Q: What does PBE+U give for FeZrO3 (R-3, no. 148)?
A: The net moment is 0.00 μB/atom.